Simulation summary

crystal, method, "shortest H-Si distance (adsorbate H, surface Si) [Å]", length of the longest Mo-C bond within the adsorbed species [Å], length of the longest C-C bond within the adsorbed species [Å], length of the longest Mo-H bond within the adsorbed species [Å]
MoH2Cp2 adsorbed on Si-terminated hexagonal MoSi2(10-11), rev-vdW-DF2, 1.74, 2.35, 1.44, 1.83